Task: estimate the PBEsol on HSE06 geometries result for a ruthenium interstitial in monoclinic HfO<sub>2</sub> (space group P2<sub>1</sub>/c, no. 14) (charge +2, spin 1, about Ci symmetry, nucleus: Hf with 7 O at 2.04 to 2.21 Å, 2.97 Å from the atom with the most spin, mean of 2 alike) (remark: hardly checked against measurements for such a metal; the ground state is unsure; the isotropic part lacks core polarization).
Answer: isotropic component of the ¹⁷⁷Hf hyperfine tensor 4.87 MHz and axial part (A∥ − A<sub>iso</sub>)/2 of the ¹⁷⁷Hf hyperfine tensor -0.21 MHz